Computed values

Q: What does r2SCAN give for Ba2Au3InSn4 [P-4m2, #115]?
A: The wavelength (dip in reflectance) is 470 nm and the reflectance (dip in reflectance) is 51 %.

Task: estimate the r2SCAN result for Ba2GaGe3 [Fmmm].
Answer: wavelength (dip in reflectance) 670 nm and reflectance (dip in reflectance) 33 %

Task: estimate the r2SCAN+rVV10 result for Ba2RhSb [Amm2, #38].
Answer: wavelength (dip in reflectance) 410 nm and reflectance (dip in reflectance) 33 %

Task: estimate the r2SCAN result for Mg4Ni5Sn6 [R3m, #160].
Answer: wavelength (dip in reflectance) 420 nm and reflectance (dip in reflectance) 45 %

Task: estimate the r2SCAN result for LuNiSi2 [Cmcm].
Answer: wavelength (dip in reflectance) 660 nm and reflectance (dip in reflectance) 45 %

Task: estimate the r2SCAN result for AcPdGa [P-6m2].
Answer: wavelength (dip in reflectance) 420 nm and reflectance (dip in reflectance) 26 %

Q: What does r2SCAN+rVV10 give for SrCaLa2Se4 [P2/m, #10]?
A: The wavelength (dip in reflectance) is 490 nm and the reflectance (dip in reflectance) is 9 %.

Task: estimate the r2SCAN result for Y2Ag7Al3 [P2/m, #10].
Answer: wavelength (dip in reflectance) 420 nm and reflectance (dip in reflectance) 40 %